Computed values

According to PBEsol+DMFT, FePtNiCu in I-4m2 has a maximum long-time d-shell magnetic moment in the paramagnetic phase of 2.625 Bohr magnetons and a maximum equal-time d-shell moment of 2.819 Bohr magnetons.

According to DFT-r2SCAN, Ta3P4 in Immm has an electronic DOS in a window of about ±0.2 eV centered on the Fermi energy of 0.390 states/eV per atom.

According to ωB97X, TiRuAl2 in F-43m (+2.25% biaxial strain in (111), no Poisson relaxation) has a calculated lowest direct band-gap energy E_dir of 4.395 eV.

According to DFT-r2SCAN, Ti4Ir2Si3Ge in Immm has a V/N of 14.8 Å³/atom.

According to RPA@r2SCAN, Ta2MoCrN4 in P-6m2 has a ΔE_f of -0.67 eV per atom.

According to DFT-PBEsol, Cs4RbAuO2S in P4/mmm has a calculated lowest direct band-gap energy E_dir of 1.356 eV.

At the PET-MAD-S 1.6 (machine-learned potential) level, La4AuAg2In in R-3m shows an isotropic shear modulus μ (Hill approximation) of 12.21 GPa, a modulus of elasticity (Hill average) of 34.18 GPa, an elastic tensor component C11 of 72.48 GPa, an elastic tensor component C12 of 52.48 GPa, an elastic tensor component C13 of 43.19 GPa and an elastic tensor component C33 of 85.37 GPa.

At the DFT-PBEsol level, LaMoN2 in R-3m shows a calculated electronic band gap of 0.00 eV.

According to r2SCAN+rVV10, CaCrF6 in R-3 has a highest spin moment of any atom of 1.723 Bohr magnetons.

According to SCAN+rVV10, BaZrTi2O7 in C2 has a calculated lowest direct band-gap energy E_dir of 4.309 eV.

At the DFT-PBEsol level, NbMoCr2C2 in Pm shows a θ_D from the mean sound velocity of 635.7 K.

At the PET-OMAD-S (machine-learned potential) level, Sr3Sb2O8 in R-3m shows a V/N of 15.6 Å³/atom.

At the DFT-HSE06 level, BaGa2SnO6 in P4/mmm shows an electronic DOS in a window of about ±0.2 eV centered on the Fermi energy of 0.155 states/eV per atom.

At the DFT (LDA) level, SbS in P-3m1 (under biaxial strain of +0.5% in the (0001) plane) shows a strain-induced change in total energy of 0.366 meV atom⁻¹ and a half-trace of the in-plane stress tensor (compression negative) of 0.498 GPa.

At the DFT-HSE06 level, Al6N5As in R3 shows an a of 5.629 Å, a lattice constant c of 15.66 Å, a ρ of 3.557 g/cm^3, an average nearest-neighbor distance ⟨d_NN⟩ of 1.943 Å, a shortest As–neighbor distance in the first coordination shell of 2.282 Å and a longest center-to-vertex distance in the As coordination polyhedron of 2.290 Å.

According to DFT (LDA), Ce4Pt3Au in Pmm2 has a calculated electronic band gap of 0.00 eV.

At the DFT-HSE06 level, Sc3PtCu2Al3 in P-62m (remark: doubtful: it includes the strain energy of another functional's geometry) shows a ΔE_f of -0.74 eV per atom.

At the DFT-r2SCAN level, CaMnAl6 in P4/mmm (remark: doubtful) shows a compression modulus of 69 GPa.

At the MACE-MPA-0 (machine-learned potential) level, BeZnSe2 in Cm shows a V/N of 20.6 Å³/atom.

According to DFT-r2SCAN, Zr3Rh2PdAlIn2 in Amm2 (under biaxial strain of -2% in the (001) plane) has a longest center-to-vertex distance in the Al coordination polyhedron of 3.082 Å and a (001) out-of-plane strain of 2.051 %.

According to DFT-PBEsol, Hf6NO in P-3 has a V/N of 16.9 Å³/atom.

According to SevenNet-0 (machine-learned potential), VNi in I4_1/amd has a θ_D from the mean sound velocity of 308.3 K.

According to HSE03, Ba3Mg3In2Ga in P-62m has a V/N of 33.0 Å³/atom.

At the DFT-PBEsol level, Pt4GeTe5 in R-3m shows an electronic DOS in a window of about ±0.2 eV centered on the Fermi energy of 0.469 states/eV per atom.